DFT results

| crystal | symmetry | theory | remark | energy of mixing from Ge and Si in the Fd-3m structure [meV/atom] |
|---|---|---|---|---|
| cubic Ge7Si | P-43m | PW91 | doubtful: it includes the strain energy of another functional's geometry | 10.05 |
| tetragonal Ge3Si | P-4m2 | WC | doubtful: it includes the strain energy of another functional's geometry | 11.49 |